Simulation summary

DFT-PBE predicts that a neutral Cu-on-S antisite defect (CuS) in copper cobalt sulfide in #141 (28-atom cell) (remark: doubtful) has an electronic DOS in a window of about ±0.4 eV centered on the Fermi energy of 0.434 states/eV per atom.